Computed values

With PBE0, we obtain for the neutral point defect V_Co in BaCoTaO₅ (C2/c, No. 15) (cell size N_atoms = 32) a theoretical largest energy gap near the Fermi level of 2.999 eV, a theoretical HOMO-LUMO gap of 2.999 eV, a total magnetization of the cell of 15 μB and a largest on-site spin moment of 3.213 μB.

With LDA, we obtain for Ti3Ir2CoInGaAl (Pm) (remark: doubtful: it includes the strain energy of another functional's geometry) an E_mix (ref. Ti₃Ir₂CoGa₂Al and Ti₃Ir₂CoIn₂Al, both Amm2) of -0.337 meV/atom.

Calculations on the neutral point defect Oᵢ in Hf₂GeSiO₈ (Cmmm, No. 65) (24-atom supercell, referenced to the pure elements) with MACE-MPA-0 (machine-learned potential) yield a ΔE_f of 1.4 eV.

Calculations on a nanosheet of Ti₂Sn₃S₄Se₆ (Cm, No. 8) (2 ML) with HISS yield a theoretical minimum direct band gap of 1.594 eV.

With r2SCAN, we obtain for MgCd₃STe₃ (R3m, No. 160) a m_e* of 0.15 m_e.

Calculations on the point defect Co_Fe in LiFeO₃ (R3̄, No. 148) (1 out of 8) with PBEsol yield a substitutional energy of 1.5 eV.

Calculations on Hf₅Ru₄Zn (P4/mmm, No. 123) with PBEsol yield a bulk modulus K of 189 GPa.

With SevenNet-0 (machine-learned potential), we obtain for the (101̄0) surface of HfNi₃Ge₂ (P6₃/mmc, No. 194) (film thickness 3.5 Å) a γ_surf of 1.5 J m⁻².

With r2SCAN, we obtain for NiAl₂ (I4/mmm, No. 139) a density of states within about 0.4 eV of the Fermi energy of 0.370 states/eV per atom.

Calculations on Ba2IrO4 (I4/mmm) with r2SCAN yield a density of states within about 0.4 eV of the Fermi energy of 0.460 states/eV per atom.

With HSE06, we obtain for ZrWGe (Pnma, No. 62) a density of states within about 0.4 eV of the Fermi energy of 0.322 states/eV per atom.

With r2SCAN, we obtain for the (0001) surface of Ag₆Al (R3̄, No. 148) (film thickness 11.6 Å) a γ_surf of 1.0 J m⁻².

Calculations on Ti₂VN₃ (P2₁/m, No. 11) with PET-OMAD-S (machine-learned potential) yield a ΔE_f of -1.7 eV/atom.

Calculations on a nanosheet of Sn₃ZnO₄ (Amm2, No. 38) (3 ML) with BEEF-vdW yield a m_e* of 0.50 m_e.

Calculations on the (010) surface of KCO₂H (Cmcm, No. 63) (film thickness 10.2 Å) with BLYP yield an EA of 2.0 eV.

With PBEsol+DMFT, we obtain for Co₃GaAl₂ (P4/mmm, No. 123) a largest screened d-shell local moment in the paramagnetic phase of 0.178 μB and a largest unscreened (instantaneous) d-shell local moment of 1.343 μB.